First-principles data

YAg2Al (Fm-3m), (110)-oriented surface, 7.1 Å thick layer by r2SCAN -> surface energy per unit area 1.16 J m-2
Mg2HgSe3 (Cc), (010)-oriented surface, 6.4 Å thick layer by r2SCAN+SOC (remark: doubtful: it includes the strain energy of another functional's geometry) -> surface energy per unit area 0.40 J m-2
RuCo2Ni (P-6m2), (11-20)-oriented surface, 6.4 Å thick layer by HSE06 (remark: doubtful: it includes the strain energy of another functional's geometry) -> surface energy per unit area 1.76 J m-2
Sc3PdO (I4/mcm), (100)-oriented surface, 6.0 Å thick layer by HSE06 (remark: doubtful: it includes the strain energy of another functional's geometry) -> surface energy per unit area 1.42 J m-2